[r2SCAN+D3(BJ)] CaAg2Ga (R-3m), (10-10) surface, 7.8 Å film: DOS within ~0.2 eV of EF = 0.539 states/eV per atom